Simulation summary

formula  method  remark  result
BaMg₂Bi₂ (0001)/tetragonal BaTiO₃ (100) interface  r2SCAN+rVV10  -  work per unit area to separate the interface into two free surfaces 1.38 J m-2; minimum interfacial distance 2.04 Å; interfacial dipole -0.446 eV
InSb (110)/MgO (100) interface, coincidence cell 2  r2SCAN+rVV10  -  work per unit area to separate the interface into two free surfaces 0.257 J m-2; minimum interfacial distance 3.30 Å; interfacial dipole 0.380 eV
Na (100)/KCl (100) interface  r2SCAN+rVV10  this method failed a lab check: work of separation  work per unit area to separate the interface into two free surfaces 0.155 J m-2
Ba₂Bi₂O₅ (100)/t-ZrO₂ (101) interface  r2SCAN+rVV10  -  work per unit area to separate the interface into two free surfaces 1.07 J m-2; minimum interfacial distance 2.00 Å; interfacial dipole -1.38 eV